InAl3P3Sb (Pmm2) by r2SCAN -> theoretical E_gap 1.2 eV
rhombohedral In2ScYN4 (R-3m, #166) by PBEsol -> mean atomic volume 13 Å^3/atom
tetragonal MgCd4Se5 (I-4m2, #119) by mBJ -> theoretical E_gap 2.2 eV
CsKTl2Pb2 (P4mm) by r2SCAN (remark: without LO-TO splitting) -> highest phonon wavenumber at q = 0 (without LO–TO splitting) 97 cm^-1
tetragonal GaCuMg (I4mm, #107) by HSEsol -> theoretical E_gap 0.0 eV
tetragonal Fr2AsCl5 (I4mm, #107), biaxial ε∥ = +0.75%, (001) plane by r2SCAN (remark: without LO-TO splitting) -> highest phonon wavenumber at q = 0 (without LO–TO splitting) 365 cm^-1
monoclinic VGaO4 (P2/c, #13) by HSE06 -> mean atomic volume 10 Å^3/atom
hexagonal WSi2 (P6222) by PBEsol -> bulk modulus B0 235 GPa [measured: WSi2 (I4/mmm): bulk modulus = 222 GPa]
trigonal Al2Ga2N3As (P3m1, #156), biaxial ε∥ = +3%, (0001) plane by PBEsol -> theoretical E_gap 0.0 eV
monoclinic Nb2Ag4TlKS8 (Pm, #6) by PBE0 -> mean atomic volume 30 Å^3/atom
InGa4As5 (Imm2) by PET-OMat-S (machine-learned potential) (remark: without LO-TO splitting) -> highest phonon wavenumber at q = 0 (without LO–TO splitting) 249 cm^-1
triclinic Bi2AsPSe8 (P1, #1) by rVV10 (remark: without LO-TO splitting) -> highest phonon wavenumber at q = 0 (without LO–TO splitting) 379 cm^-1
monoclinic CdN6 (C2, #5) by HSE06 -> mean atomic volume 16 Å^3/atom
Cs2HgSiSe4 (I-42m) by PET-OMat-S (machine-learned potential) (remark: without LO-TO splitting) -> highest phonon wavenumber at q = 0 (without LO–TO splitting) 382 cm^-1
Sr3Al2O6 (I4/mmm) by PBEsol (remark: without LO-TO splitting) -> highest phonon wavenumber at q = 0 (without LO–TO splitting) 719 cm^-1
cubic TaNaF6 (Fm-3m, #225) by PBEsol -> theoretical Eg (direct) 6.422 eV